DFT results

TaPtSe₃Te (space group Cm, No. 8), (100) biaxial strain, ε = -3.6% by vdW-DF-cx -> calculated band gap 0.00 eV
VPO₅ (vanadium oxyphosphate) (space group P4/nmm, No. 129) by HSE06+D3 (remark: without LO-TO splitting) -> highest phonon wavenumber at q = 0 (without LO–TO splitting) 1169 cm⁻¹
Ba₂V₂O₇ (barium divanadate) (space group C2/m, No. 12) by r²SCAN-L -> directionally averaged hole effective mass (harmonic mean) 3.039 m_0
ZnSnF₆ (zinc hexafluorostannate) (space group R-3, No. 148) by LDA -> heat of formation -2.37 eV/atom
ScPdAg (space group I4mm, No. 107), at the lattice parameters of ScAuAg by PBEsol -> in-plane ρ0 × λ (⊥ c) 13.20 10⁻¹⁶ Ω m², (ρλ)_c 11.17 10⁻¹⁶ Ω m²
Pt3Al (space group Pm-3m), +1.6% biaxial strain in the (110) plane by LDA -> lowest Γ-point phonon frequency excluding acoustic modes (imaginary reported as negative) 93.47 cm⁻¹
In7N2P5 (space group R3m) by PBEsol -> second-order elastic constant C44 28.57 GPa, Hill-averaged Poisson ratio 0.316, Vickers hardness (empirical model) 4.749 GPa, longitudinal wave velocity of the polycrystalline aggregate 4.730 km/s, isotropic aggregate VS 2.452 km/s, Debye temperature derived from elastic moduli 290.0 K
ordered Ba₀.₂₅Sr₀.₇₅ClI (space group I4mm, No. 107) by SG4 -> one-third of the trace of the high-frequency dielectric tensor 3.525, orientationally averaged refractive index in the long-wavelength limit 1.877, birefringence Δn (ne − no) -0.062
TiSiO₄ (titanium orthosilicate) (space group Pnc2, No. 30) by r²SCAN+D3(BJ)-ATM -> mean atomic volume 8.8 Å^3/atom
ordered Mg₀.₅Cd₁.₅Pd₃Si (space group R3m, No. 160) by PET-MAD-S 1.6 (machine-learned potential) -> Voigt–Reuss–Hill shear modulus 48.95 GPa, Hill-averaged Young's modulus 129.8 GPa, highest Γ-point phonon frequency of the simulation cell 410.6 cm⁻¹, Hill-averaged Poisson ratio 0.326, longitudinal wave velocity of the polycrystalline aggregate 4.613 km/s, isotropic aggregate VS 2.343 km/s
Ru₂CuAl (space group P4/mmm, No. 123) by r²SCAN-L -> density of electronic states g(E) within roughly 0.2 eV on either side of the Fermi level 0.847 states/eV per atom, Fermi velocity averaged over the Fermi surface 3.670 10⁵ m/s
SrTa₂O₆ (strontium metatantalate) (space group P4/mmm, No. 123) by r2SCAN -> heat of formation -3.27 eV/atom
Au₂ZnSiTe₄ (space group I-42m, No. 121) by PBEsol (remark: without LO-TO splitting) -> highest phonon wavenumber at q = 0 (without LO–TO splitting) 321 cm⁻¹
GaVO₄ (gallium orthovanadate) (space group I-4, No. 82), 2 GPa by HSE06 -> lowest Γ-point phonon frequency excluding acoustic modes (imaginary reported as negative) 112.7 cm⁻¹
SnZn₄Te₅ (space group Imm2, No. 44) by MACE-MPA-0 (machine-learned potential) -> heat of formation -0.37 eV/atom
CoSnO₂ (space group P6₃/mmc, No. 194) by PET-OMat-S (machine-learned potential) -> second-order elastic constant C44 20.84 GPa, Hill-averaged Poisson ratio 0.332, longitudinal wave velocity of the polycrystalline aggregate 5.369 km/s, isotropic aggregate VS 2.692 km/s, Debye temperature derived from elastic moduli 386.0 K
ordered ZnSe₀.₂Te₀.₈ (space group I-4, No. 82) by r²SCAN+rVV10 -> heat of formation -0.58 eV/atom
LaMnSbO6 (space group P312), -1% biaxial strain in the (10-10) plane by r2SCAN -> lowest Γ-point phonon frequency excluding acoustic modes (imaginary reported as negative) 122.8 cm⁻¹
ScAu₄ (space group I4/m, No. 87) by r2SCAN -> unit-cell edge length a 6.611 angstrom, c-axis length 4.053 angstrom, mass density 15.62 g/cm³, ⟨dNN⟩ 2.886 angstrom, d_min(Au–first shell) 2.882 angstrom, distance from Au to its farthest first-shell neighbor 3.006 angstrom
CoGaGe (space group F-43m, No. 216) by r2SCAN -> electron-phonon resistivity at 300 K 21.8 μΩ cm
MnNi₂Al₃ (space group P4/mmm, No. 123) by PET-OMat-S (machine-learned potential) -> mean atomic volume 12.4 Å^3/atom
Ca₂PdAuP₂ (space group Amm2, No. 38) by r2SCAN -> calculated band gap 0.00 eV
NbCo₂ (space group Immm, No. 71) by PBEsol -> mass density 9.318 g/cm³, ⟨dNN⟩ 2.509 angstrom, unit-cell edge length a 2.683 angstrom, length of lattice vector b 3.507 angstrom, c-axis length 7.985 angstrom, mean Co-site bond distance (CN = 12) 2.603 angstrom
ordered Rb₀.₅K₁.₅ZnAsH (space group Pm, No. 6), -3.6% [001] uniaxial strain, lateral dimensions fixed by M06-SX -> calculated band gap 2.39 eV